First-principles data

Compound & Symmetry & Case & Functional & Remark & Formation energy [eV] \\
\hline
ordered Ge0.25Si0.75O2 & C2/m, No. 12 & neutral Vac_Si (site 2 of 2), 36-atom supercell, elemental reference states & MACE-MPA-0+D3(BJ) (machine-learned potential) & - & 13.93 \\
ordered Ge0.75Si0.25 & Imm2, No. 44 & neutral Vac_Ge (next to 2 Ge and 2 Si), Ge-rich case, periodic cell with 32 atoms & SCAN & doubtful: it includes the strain energy of another functional's geometry & 3.08 \\
Mg2GaVP4 & I-4, No. 82 & neutral Ga_V, 32-atom supercell, elemental reference states & r2SCAN+D3(BJ)-ATM & doubtful: it includes the strain energy of another functional's geometry & 1.28 \\
ThCr2Si2-type BaRh2As2 & - & neutral N_i, 25-atom supercell, elemental reference states & DFT (PBEsol) & - & 1.68 \\
FeB-type HfSi & Pnma & neutral Si interstitial, 32-atom cell, Hf-rich & r2SCAN meta-GGA & - & 6.44 \\
LaYHf2O7 & Imma, No. 74 & neutral Vac_O (site 3 of 4), 44-atom supercell, elemental reference states & r2SCAN meta-GGA & doubtful: it includes the strain energy of another functional's geometry & 6.32 \\
MoSeTe & P-6m2, No. 187 & neutral Mo_Te, 24-atom supercell, elemental reference states & DFT-LDA & doubtful: it includes the strain energy of another functional's geometry & 4.35 \\
Hf2Zr2C3N & R-3m, No. 166 & neutral Vac_Zr, 32-atom supercell, elemental reference states & DFT (PBEsol) & - & 9.10 \\
Pd3AuInSn & P3m1, No. 156 & neutral Vac_In, 36-atom supercell, elemental reference states & PET-OMAD-S (machine-learned potential) & - & 1.74 \\
InGa2Al3N6 & P3m1, No. 156 & neutral Al_i, 48-atom supercell, elemental reference states & DFT (PBEsol) & doubtful: it includes the strain energy of another functional's geometry & 5.43 \\
ordered ZnS0.5Se0.5 & P3m1, No. 156 & neutral Vac_Se (site 2 of 3), 36-atom supercell, elemental reference states & PW91 & doubtful: it includes the strain energy of another functional's geometry & 2.87 \\
Nb4CN2 & I-4m2 & neutral N interstitial, 35-atom cell, from the pure elements & DFT (PBEsol) & - & -1.77 \\
zinc metasilicate (ZnSiO3) & R32, No. 155 & neutral Vac_Zn, 40-atom supercell, elemental reference states & PBEsol+D3 & doubtful: it includes the strain energy of another functional's geometry & 5.31 \\
SnGe2 & P-3m1, No. 164 & neutral Vac_Sn, Ge-rich case, periodic cell with 24 atoms & DFT (PBEsol) & - & 2.49 \\
ordered MoS1.5Se0.5 & Pmn2_1, No. 31 & neutral Vac_Mo (next to 3 S and 3 Se), 24-atom supercell, elemental reference states & PBE+D3(BJ) & - & 5.83 \\
HfSeTe & - & neutral Vac_Te in a sheet, 48-atom supercell, elemental reference states & DFT (PBEsol) & - & 2.21 \\
ZrMoS4 & P-6m2, No. 187 & neutral Mo_Zr, 24-atom supercell, elemental reference states & PET-MAD-S 1.6 (machine-learned potential) & doubtful: it includes the strain energy of another functional's geometry & 1.74 \\
NbMo & Cmmm, No. 65 & neutral Nb_Mo, Mo-rich case, periodic cell with 32 atoms & r2SCAN meta-GGA & - & 0.25 \\
Pb3CdSSe3 & R3m, No. 160 & neutral Pb_S, 32-atom supercell, elemental reference states & DFT (PBEsol) & - & 3.00 \\
ordered MoSe1.5Te0.5 & P3m1, No. 156 & neutral Se_Te, 24-atom supercell, elemental reference states & rev-vdW-DF2 & - & -0.79 \\
ordered Ga1.5Al0.5O3 & R3, No. 146 & neutral Ga_Al, 40-atom supercell, elemental reference states & PW91 & doubtful: it includes the strain energy of another functional's geometry & 3.45 \\
cubic YSn3 & - & neutral Y_Sn, Y-rich case, periodic cell with 32 atoms & SevenNet-0 (machine-learned potential) & - & -2.05 \\
antimony selenobromide (SbSeBr) & Pnma, No. 62 & neutral Se_Br, 24-atom supercell, elemental reference states & PBE+D3 & doubtful: it includes the strain energy of another functional's geometry & 1.89 \\
B3 aluminum phosphide & - & neutral H_i, P-rich case, periodic cell with 54 atoms & DFT-LDA & doubtful: it includes the strain energy of another functional's geometry & 1.53 \\
15R-zinc sulphide & - & neutral Vac_Zn (site 5 of 5), S-rich case, periodic cell with 40 atoms & r2SCAN meta-GGA & doubtful: it includes the strain energy of another functional's geometry & 2.51 \\
PbSi4C5 & R3m, No. 160 & neutral Vac_Si (site 2 of 4), 30-atom supercell, elemental reference states & PET-OMat-S+D3(BJ) (machine-learned potential) & - & 7.04 \\
ordered GaSe0.75S0.25 & P3m1, No. 156 & neutral Se_S, 32-atom supercell, elemental reference states & PET-MAD-S 1.6+D3(BJ) (machine-learned potential) & - & 0.24 \\
In2Ga2AlN5 & R3m, No. 160 & neutral Al_In (site 2 of 2), 40-atom supercell, elemental reference states & PET-OMat-S (machine-learned potential) & - & -2.63 \\
InGaAl2N4 & I-4, No. 82 & neutral Vac_Ga, 40-atom supercell, elemental reference states & DFT (PBE) & doubtful: it includes the strain energy of another functional's geometry & 7.00 \\
CoNiSi2As2 & R3m, No. 160 & neutral Vac_Si (next to 6 As, 3 Co and 1 Ni), 24-atom supercell, elemental reference states & r2SCAN+rVV10 & doubtful: it includes the strain energy of another functional's geometry & 0.07 \\
ordered Mg0.5Zn0.5O & Cm, No. 8 & neutral Vac_O (next to 3 Mg and 1 Zn), (10-10) biaxial strain ε = -2%, 32-atom cell, relative to the pure elements & SevenNet-0 (machine-learned potential) & - & 6.00 \\
3R-calcium disilicide & - & neutral C_i, in-plane strain: -1.2% biaxial, plane: (0001), cell size: 48 atoms, μ_Si at the Si-rich limit & SevenNet-l3i5 (machine-learned potential) & - & 2.17 \\